Simulation summary

* monoclinic CsLiMn3O6 (#5): HSEsol calculated electronic band gap 2.86 eV
* La2FeCoSi2 (P-4m2), -1.5% biaxial strain in the (001) plane: DFT (PBE) (remark: doubtful: the average over energy may be far from the value at the Fermi level itself, and can even change the other way) electronic density of states near the Fermi level (within about 0.2 eV) 0.495 states/eV per atom
* palladium, pressure: 4.5 GPa: revTPSS electronic density of states near the Fermi level (within about 0.2 eV) 2.037 states/eV per atom, average v_F 3.072 10⁵ m/s
* MoSeTe, atomically thin sheet: DFT (PBEsol) (remark: doubtful) ionization energy 4.87 eV
* indium monoselenide, atomically thin sheet, biaxial in-plane strain ε = +0.75%: DFT (PBE) ionization energy 5.91 eV
* hexagonal Ag3Cd (#194), -1% strain applied along the [11-20] axis: DFT (PBE) electronic density of states near the Fermi level (within about 0.2 eV) 0.224 states/eV per atom
* Ti8CN3 (C222): DFT (PBEsol) longest C–X distance (X = first-shell neighbor) 2.079 Å
* GaBNAs (R3m): PET-OMat-S (machine-learned potential) V/N 13.1 Å3/atom
* cubic Al4PN3 (#215): DFT-LDA Vickers hardness (empirical model) 12.97 GPa, isotropic aggregate V_P 9.536 km/s, aggregate shear-wave velocity V_S 5.309 km/s, Debye temperature from elastic constants 762.0 K
* rhombohedral ordered Sn0.125Si0.875C (#160), (0001) biaxial strain, ε = +2%: GFN1-xTB (tight binding) calculated min. direct gap 2.544 eV
* hexagonal platinum digermanide (#191): PET-OMAD-S (machine-learned potential) heat of formation 0.21 eV atom⁻¹
* orthorhombic ordered InSe0.5S0.5 (#62): r2SCAN+rVV10 (remark: doubtful: it includes the strain energy of another functional's geometry) ΔE vs. Pm order 0.584 meV/atom